r2SCAN+U gives cubic UMgF6 [Fm-3m, cubic] an other spins edge below the valence band top of 3.93 eV and an other spins edge above the conduction band bottom of 0.68 eV. r2SCAN+rVV10 gives trigonal NbLiCsCl6 [P-31c, trigonal] an other spins edge below the valence band top of 2.58 eV and an other spins edge above the conduction band bottom of 0.44 eV. r2SCAN+rVV10 predicts that monoclinic C17H15N2O2 [Cc, monoclinic] has an other spins edge below the valence band top of 0.92 eV and an other spins edge above the conduction band bottom of 1.28 eV. r2SCAN+U gives LuNiO3 [P21/c] an other spins edge below the valence band top of 0.68 eV and an other spins edge above the conduction band bottom of 1.32 eV. r2SCAN+rVV10 gives triclinic C26H24Cl2N8NiO10S2 [P-1, triclinic] an other spins edge below the valence band top of 0.41 eV and an other spins edge above the conduction band bottom of 0.01 eV.